Computed values

Q: What does rVV10+U give for MgY₂Co₂ [Immm, no. 71] (at 1.5 GPa)?
A: The density of states within about 0.2 eV of the Fermi level is 0.608 states/eV per atom.

Q: What does r²SCAN give for Hf₃CN₂ [Immm, no. 71]?
A: The volume is 11.9 Å³ per atom.